First-principles data

| Crystal | Symmetry | System | Theory | Remark | low-frequency dielectric constant |
|---|---|---|---|---|---|
| rhombohedral Ti2Si5C7 | R3m, #160 | - | PBEsol | doubtful | 16.2 |
| B2PN | I-42d | - | PBEsol | - | 9.1 |
| rhombohedral cadmium cyanamide (CdCN2) | R-3m, #166 | +1.5% uniaxial deformation along [11-20], cell otherwise fixed | PBEsol | - | 12.7 |
| trigonal RbPtO6Br | P312, #149 | in the RbPtO6I lattice | r2SCAN+D3(BJ)-ATM | - | 9.1 |